ruthenium at the coincidence-lattice interface between Rh(111) and the N-terminated (000-1) face of wurtzite-structure AlN, most stable site, one solute atom per 0.75 nm², matched at 4:3 surface cells, rotated by 30°, AlN strained by -0.1% and -0.1% by r2SCAN (remark: an idealized interface, with no sites tried inside the AlN) => nearest Rh neighbor distance of the Ru solute 2.60 angstrom, Q_Bader(Ru solute) 0.27 e, Hirshfeld magnetic moment of the Ru solute 0.00 μB, Voronoi volume of the Ru solute 13.4 Å^3